(cyclopentadienyl)tris(dimethylamido)hafnium adsorbed on a full inhibitor layer of octylphosphonic acid (bound by OctPO3H2 + NH2* → PC8H18O3* + NH3; 4.3 per nm²) on amorphous Si3N4 surface with 4.3 NH2 nm⁻² and 4.3 NH nm⁻² (surface cell area 1.16 nm²) was studied in rev-vdW-DF2//r²SCAN+rVV10 (remark: not checked against measurements; one patch of a glass that a learned potential made; the slab has a lower form), where its molecular adsorption energy (negative if bound) equals -0.55 eV.

Within r²SCAN+rVV10, MoCl5 adsorbed on bare Cu(100) surface (surface cell area 1.01 nm²) is found to have a molecular adsorption energy (negative if bound) of -4.44 eV.

WOCl4 adsorbed on a full inhibitor layer of aniline (bound by aniline + OH* → C6H6N* + H2O; 4.5 per nm²) on amorphous Al2O3 with 7.2 OH per nm² (1.11 nm² cell) was studied in rev-vdW-DF2//r²SCAN+rVV10 (remark: not checked against measurements; one patch of a glass that a learned potential made; the slab has a lower form), where its molecular adsorption energy (negative if bound) equals -0.47 eV.

Within rev-vdW-DF2//r²SCAN+rVV10, (cyclopentadienyl)trimethoxohafnium adsorbed on a full inhibitor layer of (dimethylamino)trimethylsilane (bound by SiMe3(NMe2) + H* → SiC3H9* + C2H7N; 2.5 per nm²) on amorphous HfO2 with 6.7 OH/nm² (surface cell area 1.19 nm²) (remark: not checked against measurements; one patch of a glass that a learned potential made) is found to have a molecular adsorption energy (negative if bound) of -0.73 eV.

H2 adsorbed on disordered RuO2 layer on Ru(0001), with 3.8 OH per nm² (a model of ruthenium's native oxide), carrying the product of WF6 → WF5* + F* (with further changes of bonds) (1.57 nm² cell) was studied in rev-vdW-DF2//r²SCAN+rVV10 (remark: not checked against measurements; its electronic state is in doubt; one patch of a glass that a learned potential made; the precursor's own reaction is doubtful), where its molecular adsorption energy (negative if bound) equals -0.07 eV.

Within r²SCAN+rVV10, tricarbonyl(trimethylenemethane)ruthenium adsorbed on a full inhibitor layer of acetic acid (bound by AcOH → C2H3O2* + ½ H2; 7.2 per nm²), less one molecule per cell, on bare Pt(111) surface (surface cell area 1.67 nm²) (remark: not checked against measurements) is found to have a molecular adsorption energy (negative if bound) of -0.57 eV.

Within optB88-vdW//r²SCAN+rVV10, MoF6 adsorbed on 4H-SiC(0001), with one H on each top Si atom (0.98 nm² cell) (remark: not checked against measurements; an electron probably moves on adsorption; on the hexagonally stacked one of this polytype's two terraces) is found to have a molecular adsorption energy (negative if bound) of -0.30 eV.

Tetrakis(dimethylamido)hafnium adsorbed on a full inhibitor layer of octylphosphonic acid (bound by OctPO3H2 + OH* → PC8H18O3* + H2O; 4.1 per nm²), less one molecule per cell, on amorphous SiO2 with 4.1 OH/nm² (surface cell area 1.45 nm²) was studied in HSE06-D3(BJ)//r²SCAN+rVV10 (remark: not checked against measurements; one patch of a glass that a learned potential made; the reference layer relaxed to a lower form; the slab has a lower form), where its molecular adsorption energy (negative if bound) equals -0.82 eV.